First-principles data

gaseous SiFI3, name: fluorotriiodosilane | G0W0@ωB97X-D3(BJ)//ωB97X-D3(BJ) | binding energy of occupied level 1 (counted from the highest, with levels of like energy grouped): 9.8 eV | binding energy of occupied level 2 (counted from the highest, with levels of like energy grouped): 10.2 eV | binding energy of occupied level 3 (counted from the highest, with levels of like energy grouped): 10.7 eV | binding energy of occupied level 4 (counted from the highest, with levels of like energy grouped): 11.1 eV | binding energy of occupied level 5 (counted from the highest, with levels of like energy grouped): 12.4 eV | binding energy of occupied level 6 (counted from the highest, with levels of like energy grouped): 15.2 eV
gaseous C4F10, name: decafluorobutane | G0W0@ωB97X-D3(BJ)//ωB97X-D3(BJ) | binding energy of occupied level 1 (counted from the highest, with levels of like energy grouped): 13.5 eV | binding energy of occupied level 2 (counted from the highest, with levels of like energy grouped): 15.1 eV | binding energy of occupied level 3 (counted from the highest, with levels of like energy grouped): 16.0 eV | binding energy of occupied level 4 (counted from the highest, with levels of like energy grouped): 16.2 eV | binding energy of occupied level 5 (counted from the highest, with levels of like energy grouped): 16.5 eV | binding energy of occupied level 6 (counted from the highest, with levels of like energy grouped): 17.0 eV
gaseous TeH(vinyl), name: hydrido(vinyl)tellurium | G0W0@ωB97X-D3(BJ)//ωB97X-D3(BJ) | binding energy of occupied level 1 (counted from the highest, with levels of like energy grouped): 8.2 eV
gaseous InMe2(OSiH3), name: dimethyl(siloxo)indium | G0W0@ωB97X-D3(BJ)//ωB97X-D3(BJ) | binding energy of occupied level 1 (counted from the highest, with levels of like energy grouped): 9.9 eV
gaseous LaMe3, name: trimethyllanthanum | G0W0@ωB97X-D3(BJ)//ωB97X-D3(BJ) (remark: not checked against measurements) | binding energy of occupied level 1 (counted from the highest, with levels of like energy grouped): 8.3 eV | binding energy of occupied level 2 (counted from the highest, with levels of like energy grouped): 12.7 eV | binding energy of occupied level 3 (counted from the highest, with levels of like energy grouped): 12.9 eV | binding energy of occupied level 4 (counted from the highest, with levels of like energy grouped): 20.4 eV | binding energy of occupied level 5 (counted from the highest, with levels of like energy grouped): 25.2 eV
gaseous ZrMeF2, name: difluoro(methyl)zirconium | G0W0@ωB97X-D3(BJ)//ωB97X-D3(BJ) (remark: not checked against measurements) | binding energy of occupied level 1 (counted from the highest, with levels of like energy grouped): 7.5 eV | binding energy of occupied level 2 (counted from the highest, with levels of like energy grouped): 10.3 eV | binding energy of occupied level 3 (counted from the highest, with levels of like energy grouped): 14.1 eV | binding energy of occupied level 4 (counted from the highest, with levels of like energy grouped): 14.6 eV | binding energy of occupied level 5 (counted from the highest, with levels of like energy grouped): 14.9 eV | binding energy of occupied level 6 (counted from the highest, with levels of like energy grouped): 15.3 eV
gaseous IrI4, name: iridium tetraiodide | G0W0@ωB97X-D3(BJ)//ωB97X-D3(BJ) (remark: not checked against measurements) | binding energy of occupied level 1 (counted from the highest, with levels of like energy grouped): 8.5 eV | binding energy of occupied level 2 (counted from the highest, with levels of like energy grouped): 8.8 eV | binding energy of occupied level 3 (counted from the highest, with levels of like energy grouped): 8.9 eV | binding energy of occupied level 4 (counted from the highest, with levels of like energy grouped): 9.3 eV | binding energy of occupied level 5 (counted from the highest, with levels of like energy grouped): 9.5 eV | binding energy of occupied level 6 (counted from the highest, with levels of like energy grouped): 9.6 eV
gaseous W(O)H, name: hydridooxotungsten | G0W0@ωB97X-D3(BJ)//ωB97X-D3(BJ) (remark: not checked against measurements) | binding energy of occupied level 1 (counted from the highest, with levels of like energy grouped): 8.2 eV | binding energy of occupied level 2 (counted from the highest, with levels of like energy grouped): 9.3 eV | binding energy of occupied level 3 (counted from the highest, with levels of like energy grouped): 9.5 eV | binding energy of occupied level 4 (counted from the highest, with levels of like energy grouped): 11.3 eV | binding energy of occupied level 5 (counted from the highest, with levels of like energy grouped): 11.9 eV | binding energy of occupied level 6 (counted from the highest, with levels of like energy grouped): 13.1 eV
gaseous S(O)H2, name: dihydridooxosulfur | G0W0@ωB97X-D3(BJ)//ωB97X-D3(BJ) | binding energy of occupied level 1 (counted from the highest, with levels of like energy grouped): 10.2 eV | binding energy of occupied level 2 (counted from the highest, with levels of like energy grouped): 11.4 eV | binding energy of occupied level 3 (counted from the highest, with levels of like energy grouped): 14.3 eV | binding energy of occupied level 4 (counted from the highest, with levels of like energy grouped): 15.9 eV | binding energy of occupied level 5 (counted from the highest, with levels of like energy grouped): 16.9 eV
gaseous Co(OH), name: hydroxocobalt | G0W0@ωB97X-D3(BJ)//ωB97X-D3(BJ) (remark: not checked against measurements; spin-contaminated) | binding energy of occupied level 1 (counted from the highest, with levels of like energy grouped): 7.5 eV | binding energy of occupied level 2 (counted from the highest, with levels of like energy grouped): 9.0 eV | binding energy of occupied level 3 (counted from the highest, with levels of like energy grouped): 9.1 eV | binding energy of occupied level 4 (counted from the highest, with levels of like energy grouped): 9.5 eV | binding energy of occupied level 5 (counted from the highest, with levels of like energy grouped): 9.9 eV | binding energy of occupied level 6 (counted from the highest, with levels of like energy grouped): 10.5 eV
gaseous NiF2, name: nickel difluoride | G0W0@ωB97X-D3(BJ)//ωB97X-D3(BJ) (remark: not checked against measurements) | binding energy of occupied level 1 (counted from the highest, with levels of like energy grouped): 12.5 eV | binding energy of occupied level 2 (counted from the highest, with levels of like energy grouped): 13.5 eV | binding energy of occupied level 3 (counted from the highest, with levels of like energy grouped): 13.7 eV | binding energy of occupied level 4 (counted from the highest, with levels of like energy grouped): 13.9 eV | binding energy of occupied level 5 (counted from the highest, with levels of like energy grouped): 14.4 eV | binding energy of occupied level 6 (counted from the highest, with levels of like energy grouped): 15.0 eV
gaseous InMe3(C2H4), name: (ethylene)trimethylindium | G0W0@ωB97X-D3(BJ)//ωB97X-D3(BJ) | binding energy of occupied level 1 (counted from the highest, with levels of like energy grouped): 8.9 eV
gaseous TiCpMe, name: (cyclopentadienyl)(methyl)titanium | G0W0@ωB97X-D3(BJ)//ωB97X-D3(BJ) (remark: not checked against measurements) | binding energy of occupied level 1 (counted from the highest, with levels of like energy grouped): 6.4 eV | binding energy of occupied level 2 (counted from the highest, with levels of like energy grouped): 7.4 eV | binding energy of occupied level 3 (counted from the highest, with levels of like energy grouped): 8.7 eV | binding energy of occupied level 4 (counted from the highest, with levels of like energy grouped): 8.9 eV | binding energy of occupied level 5 (counted from the highest, with levels of like energy grouped): 9.2 eV | binding energy of occupied level 6 (counted from the highest, with levels of like energy grouped): 12.7 eV
gaseous SiH2(OH), name: dihydrido(hydroxo)silicon | G0W0@ωB97X-D3(BJ)//ωB97X-D3(BJ) (remark: not checked against measurements) | binding energy of occupied level 1 (counted from the highest, with levels of like energy grouped): 8.5 eV | binding energy of occupied level 2 (counted from the highest, with levels of like energy grouped): 12.1 eV | binding energy of occupied level 3 (counted from the highest, with levels of like energy grouped): 12.5 eV | binding energy of occupied level 4 (counted from the highest, with levels of like energy grouped): 13.0 eV | binding energy of occupied level 5 (counted from the highest, with levels of like energy grouped): 13.6 eV | binding energy of occupied level 6 (counted from the highest, with levels of like energy grouped): 13.9 eV
gaseous InH(OtBu), name: (tert-butoxo)hydridoindium | G0W0@ωB97X-D3(BJ)//ωB97X-D3(BJ) (remark: not checked against measurements) | binding energy of occupied level 1 (counted from the highest, with levels of like energy grouped): 7.8 eV | binding energy of occupied level 2 (counted from the highest, with levels of like energy grouped): 9.6 eV | binding energy of occupied level 3 (counted from the highest, with levels of like energy grouped): 9.6 eV | binding energy of occupied level 4 (counted from the highest, with levels of like energy grouped): 10.3 eV | binding energy of occupied level 5 (counted from the highest, with levels of like energy grouped): 11.5 eV | binding energy of occupied level 6 (counted from the highest, with levels of like energy grouped): 12.1 eV
gaseous Mo(CO)4(NMe3), name: tetracarbonyl(trimethylamine)molybdenum | G0W0@ωB97X-D3(BJ)//ωB97X-D3(BJ) (remark: not checked against measurements) | binding energy of occupied level 1 (counted from the highest, with levels of like energy grouped): 7.3 eV | binding energy of occupied level 2 (counted from the highest, with levels of like energy grouped): 7.6 eV | binding energy of occupied level 3 (counted from the highest, with levels of like energy grouped): 11.0 eV | binding energy of occupied level 4 (counted from the highest, with levels of like energy grouped): 13.0 eV | binding energy of occupied level 5 (counted from the highest, with levels of like energy grouped): 13.7 eV | binding energy of occupied level 6 (counted from the highest, with levels of like energy grouped): 14.0 eV